According to r2SCAN+rVV10, W2Ni3Si Laves phase (-1.5% uniaxial deformation along [0001], cell otherwise fixed) has an electronic density of states near the Fermi level (within about 0.4 eV) of 0.849 states/eV per atom, a total energy per atom referenced to zero strain of 4.790 meV/atom and a stress along the uniaxial loading direction (positive for tension) of -8.830 GPa.